compound & space group & system & method & remark & defect formation energy [eV] \\
\hline
Ga4B3As7 & Cm & neutral Ga vacancy (V_Ga) (site 3 of 4), 42-atom simulation cell, with respect to the elemental phases & r²SCAN+D3(BJ)-ATM & doubtful: it includes the strain energy of another functional's geometry & 2.56 \\
WMo3S6Te2 & Pm & neutral Mo vacancy (V_Mo) (site 3 of 3), 24-atom simulation cell, with respect to the elemental phases & r²SCAN+rVV10 & - & 5.28 \\
Sc6P2S3O & P-1 & neutral Sc vacancy (V_Sc) (next to 3 P and 3 S), 36-atom simulation cell, with respect to the elemental phases & vdW-DF3-opt2 & doubtful: it includes the strain energy of another functional's geometry & 2.94 \\
ordered Ta0.5Nb0.5W3 & P4/mmm & neutral Nb vacancy (V_Nb), 32-atom simulation cell, with respect to the elemental phases & r²SCAN+SOC & - & 4.40 \\